Simulation summary

compound	method	remark	energy at the lower step edge relative to the terrace [eV]
stepped Mo(110) surface with a single Ni adatom at a close-packed step	DFT (PBEsol)	-	-0.542
single Ru adatom at a square-microfacet (A-type) step on the Cu(111) surface	RPBE	the adatom is metastable, as it's lower once it enters or rearranges the surface	-0.898
a single Ir adatom at a B step (with a triangular microfacet), with Cu in every second site of its edge, of Ir(111)	RPBE	the adatom is metastable, as it's lower once it enters or rearranges the surface; the added element's arrangement is assumed	-0.739
a single Ru adatom at a B step (with a triangular microfacet), with Ag in every third site of its edge, of Ru(0001)	r2SCAN+rVV10	the adatom is metastable, as it's lower once it enters or rearranges the surface; the program warned about an electronic state; functionals disagree on its spin; the slab's magnetism may be an artefact; the added element's arrangement is assumed	-0.670
single Rh adatom at an A-type step on Rh(111) with 50% Al in the edge row, at every other site	DFT (PBEsol)	the added element's arrangement is assumed	-1.449